Computed values

According to r2SCAN, Tl3H2F (I4/mmm, #139) (lattice fixed to that of K3H2F) has an average nearest-neighbor distance of 2.644 Å and a mean bond length between the Tl site and its 6 nearest neighbours of 2.759 Å.